compound; symmetry; system; method; remark; nuclear quadrupole coupling constant (NQCC) of gallium-69 [MHz]; N↑ − N↓ in the atom's Voronoi cell [electrons]
monoclinic gallium oxide; -; O-O pair (O_i–O_i), charge -1, spin 1/2, about Ci symmetry, nucleus: Ga with 6 O at 1.94 to 2.11 Å, 4.26 Å from the atom with the most spin, mean of 2 alike; r²SCAN on HSE06 geometries; this charge is never the stable one; -13.4; 0.002
gallium nitride (GaN); -; Fe-vacancy pair (FeGa–VN), charge 0, spin 2, about Cs symmetry, nucleus: Ga with 3 N at 1.94 to 1.96 Å, 3.05 Å from the atom with the most spin, mean of 2 alike; PBEsol on HSE06 geometries; -; 32.2; -0.011
monoclinic IGZO (InGaZnO4); P2/m; Au at the Ga position (AuGa), Ga and Zn ordered in rows, charge +1, spin 1/2, about Cs symmetry, nucleus: Ga with 5 O at 1.89 to 2.10 Å, 2.1 Å from the atom with the most spin; PBEsol on HSE06 geometries; -; 20.2; -0.004